Simulation summary

Compound	System	Functional	Remark	Result
free-standing (001) slab of tetragonal (P42/nmc) Hf0.5Zr0.5O2 with 6 cation layers	planes indexed in a 3.6 × 3.6 × 5.2 Å lattice, alternating hafnium and zirconium planes, oxygen adatoms bound as peroxide at 2 per 26 Å² on each face	PBEsol on r2SCAN+rVV10 geometries	not checked against measurements; the bare film is only metastable; it may have no barrier to the lower form; only metastable	reaction energy per O added to the bare film as a peroxide from O2 (negative if favourable) 0.224 eV
a free-standing (001) film of 3 cation layers cut from polar orthorhombic (Pca21) ZrO2	polar axis c, 1×2 cell, with 1 × (O²⁻ added on the positive face and O²⁻ taken off on the negative face) per 53 Å² cell	LDA on r2SCAN+rVV10 geometries	not checked against measurements; the bare film is only metastable; it may have no barrier to the lower form; only metastable	E(film with charges on its faces) − E(bare film), per charge pair -1.907 eV